DFT results

1. MoVSe4 (space group P-6m2), -1.5% biaxial strain in the (0001) plane: rev-vdW-DF2 computed band gap 0.0 eV
2. PtSi (space group F-43m): MS2 computed band gap 0.0 eV; vs measured: PtSi (B31, Pnma): band gap = 0 eV (a metal, no gap)